{"compound": "hexagonal La₂O₃", "space_group": "No. 164", "system": "substitutional Zr impurity at the La site, charge 0, spin 1/2, about Cs symmetry, nucleus: La with 7 O at 2.37 to 2.78 Å, 3.53 Å from the atom with the most spin, mean of 2 alike", "method": "HSE06 hybrid DFT", "remark": "hardly checked against measurements for such a metal; this charge is never the stable one; the isotropic part lacks core polarization", "smallest-magnitude principal value of the ¹³⁹La hyperfine tensor [MHz]": -8.41, "middle eigenvalue of the ¹³⁹La hyperfine interaction tensor (ordered by absolute value) [MHz]": -10.6, "largest-magnitude principal value of the HFC tensor A(¹³⁹La) [MHz]": -11.7}